DFT results

* SnS2 (space group P-3m1), 1T polytype, in tension along [10-10], other stresses relaxed: optB88-vdW (remark: not checked against measurements; in r2SCAN+rVV10 an instability sets in before the peak) engineering tensile strain at the peak stress 17.5 %
* low-cristobalite SiO2(101) with 4.9 single silanol groups per square nanometre, reaction O-AlMe2* + O3 → O-AlMe(OOOMe)* (oxidant's insertion; following O-H* + AlMe3 → O-AlMe2* + CH4; the grafted Al is bonded to one O and one OH of the surface), 1.63 nm² cell: RPBE//r²SCAN+rVV10 (remark: not checked against measurements; a barrierless path may exist; a lower path may exist; one determinant describes ozone poorly; the surface has already gained unpaired spins) activation barrier (from the adsorbed state) 0.10 eV, overall barrier (largest rise from any state to a later one) 0.10 eV